DFT results

compound & space group & case & functional & remark & result & experiment \\
\hline
CeBiTe (cerium bismuth telluride) & No. 129 & -1.5% biaxial strain in the (100) plane & r2SCAN & doubtful: the cells may be in different spin or electronic states, so their differences needn't come from the stated change & density of states within about 0.2 eV of the Fermi level 0.892 states/eV per atom; spin polarisation near the Fermi level 75.35 %; largest spin moment on one atom 0.844 μB & - \\
intermetallic V$_2$RhCo & No. 123 & - & HSE06 & - & density of states within about 0.2 eV of the Fermi level 0.814 states/eV per atom; mean Fermi velocity 4.518 10⁵ m/s & - \\
intermetallic Ti$_3$AuIn$_2$ & No. 123 & - & optB88-vdW & - & density of states within about 0.2 eV of the Fermi level 0.932 states/eV per atom & - \\
Cu$_3$AsSe$_4$ & No. 215 & - & HSE06 & - & density of states within about 0.2 eV of the Fermi level 0.139 states/eV per atom & - \\
tetramanganese nitride & No. 221 & - & mTASK & - & density of states within about 0.2 eV of the Fermi level 0.703 states/eV per atom; spin polarisation near the Fermi level 4.26 %; largest spin moment on one atom 3.854 μB & ordered moment = 0.9 μB (perovskite type, for Mn, Mn(f) site, antiparallel to Mn(e)) \\
intermetallic Cu$_5$AuSn$_2$ & No. 38 & - & PBEsol & - & density of states within about 0.2 eV of the Fermi level 0.259 states/eV per atom & - \\
1T-HfTe2 & P-3m1 & - & r²SCAN+D3(BJ) & - & density of states within about 0.2 eV of the Fermi level 0.158 states/eV per atom; mean Fermi velocity 3.666 10⁵ m/s; shear modulus (Hill average) 20.52 GPa; Young's modulus (Hill average) 48.82 GPa; elastic constant C11 81.63 GPa; elastic constant C12 14.88 GPa & - \\
Pt4CuZn3 & I4/mmm & -3% biaxial strain in the (110) plane & r2SCAN & - & density of states within about 0.2 eV of the Fermi level 0.255 states/eV per atom; energy relative to the unstrained cell 25.50 meV/atom; mean in-plane stress, positive in tension -9.597 GPa & - \\
intermetallic Zr$_6$FeAl$_2$ & No. 189 & - & LDA & - & density of states within about 0.2 eV of the Fermi level 1.133 states/eV per atom & - \\
Fe7Ni & Cmmm & - & PBEsol & - & density of states within about 0.2 eV of the Fermi level 1.010 states/eV per atom; spin polarisation near the Fermi level 19.49 %; largest spin moment on one atom 2.343 μB & - \\
SnTe2 & P63mc & - & LDA & - & density of states within about 0.2 eV of the Fermi level 0.470 states/eV per atom & - \\
intermetallic Y$_2$Pt$_2$In & No. 127 & +3% biaxial strain in the (001) plane & HSE12s+SOC & doubtful & density of states within about 0.2 eV of the Fermi level 0.422 states/eV per atom & - \\
anti-CdI2-type tantalum hemicarbide & - & -4.5% biaxial strain in the (10-10) plane, other dimensions held & LDA & - & density of states within about 0.2 eV of the Fermi level 0.269 states/eV per atom & - \\
Ta$_3$TiC$_2$Ge$_2$ & No. 156 & - & rev-vdW-DF2 & - & density of states within about 0.2 eV of the Fermi level 0.448 states/eV per atom & - \\
Zr3S3Se2Te & P3m1 & +1.6% biaxial strain in the (0001) plane, other dimensions held & rev-vdW-DF2 & - & density of states within about 0.2 eV of the Fermi level 0.214 states/eV per atom; energy relative to the unstrained cell 4.977 meV/atom; mean in-plane stress, positive in tension 1.966 GPa & - \\
Zr$_6$SiAs$_2$ & No. 189 & on the lattice of Zr6SiSb2 & BEEF-vdW & - & density of states within about 0.2 eV of the Fermi level 0.453 states/eV per atom & - \\
intermetallic Ti$_5$Mo$_4$Cu & No. 123 & - & MS1 & - & density of states within about 0.2 eV of the Fermi level 1.304 states/eV per atom & - \\
Sc$_2$SbSe & No. 166 & -1.2% biaxial strain in the (11-20) plane & LDA & - & density of states within about 0.2 eV of the Fermi level 0.498 states/eV per atom; mean Fermi velocity 4.823 10⁵ m/s & - \\
intermetallic La$_6$CoSn$_2$ & No. 189 & -1.5% biaxial strain in the (0001) plane & AM05 & - & density of states within about 0.2 eV of the Fermi level 1.359 states/eV per atom & - \\
V$_2$SiGe & No. 225 & at 12 GPa & SCAN & - & density of states within about 0.2 eV of the Fermi level 0.998 states/eV per atom; mean Fermi velocity 3.379 10⁵ m/s & - \\
Ge$_2$SiC & No. 160 & - & r²SCAN+SOC & - & density of states within about 0.2 eV of the Fermi level 0.128 states/eV per atom & - \\
V2AlB2 & Cmmm & on the lattice of Mn2AlB2 & v2-sregTM & - & density of states within about 0.2 eV of the Fermi level 0.754 states/eV per atom; spin polarisation near the Fermi level 0.13 %; largest spin moment on one atom 0.327 μB & - \\
Co2PtNi & P4/mmm & - & r2SCAN & - & density of states within about 0.2 eV of the Fermi level 0.791 states/eV per atom; mean Fermi velocity 3.859 10⁵ m/s; spin polarisation near the Fermi level -63.26 %; largest spin moment on one atom 2.135 μB & - \\
α-iron & - & - & LDA (VWN) & - & density of states within about 0.2 eV of the Fermi level 0.994 states/eV per atom; mean Fermi velocity 4.151 10⁵ m/s; spin polarisation near the Fermi level 40.05 %; largest spin moment on one atom 2.074 μB & ordered moment = 2.2 μB (for Fe, polarized neutron diffraction) \\
Ge$_2$Si$_5$C & No. 156 & at 6 GPa & PBEsol & - & density of states within about 0.2 eV of the Fermi level 0.141 states/eV per atom & - \\
intermetallic VMnFe$_4$ & No. 216 & - & PBEsol+SOC & doubtful & density of states within about 0.2 eV of the Fermi level 0.877 states/eV per atom; largest spin moment on one atom 3.482 μB; largest orbital moment on one atom, in size 0.042 μB & - \\
Zr3O & R-3c & +2% biaxial strain in the (11-20) plane & r2SCAN & - & density of states within about 0.2 eV of the Fermi level 0.407 states/eV per atom; energy relative to the unstrained cell 8.916 meV/atom; mean in-plane stress, positive in tension 3.674 GPa & - \\
In3Al2As5 & C2/m & - & PBEsol & - & density of states within about 0.2 eV of the Fermi level 0.479 states/eV per atom & - \\
SnGeCSi$_5$ & No. 16 & -3% uniaxial strain along [001] & TASK & - & density of states within about 0.2 eV of the Fermi level 0.063 states/eV per atom & - \\
intermetallic PdAgZnIn & No. 216 & - & r2SCAN & - & density of states within about 0.2 eV of the Fermi level 0.267 states/eV per atom; mean Fermi velocity 13.12 10⁵ m/s; shear modulus (Hill average) 20.85 GPa; Young's modulus (Hill average) 59.10 GPa; elastic constant C11 126.5 GPa; elastic constant C12 115.6 GPa & - \\
Pb5Si3Ge2 & Cm & - & HSE03 & - & density of states within about 0.2 eV of the Fermi level 0.239 states/eV per atom & - \\
Na$_2$Cd$_2$GeSn & No. 187 & on the lattice of Na2Zn2GeSn & PBEsol+SOC & - & density of states within about 0.2 eV of the Fermi level 0.305 states/eV per atom & - \\